Calculated properties

adsorbed Rh(CO)3 on Rh(111) / rev-vdW-DF2 / shortest rhodium-rhodium bond from adsorbate to surface: 2.55 Å / nearest surface Rh distance from adsorbate C: 1.94 Å / longest intra-adsorbate Rh-C bond length: 2.02 Å / longest intra-adsorbate C-O bond length: 1.24 Å / Rh–O bond length in the adsorbate: 2.23 Å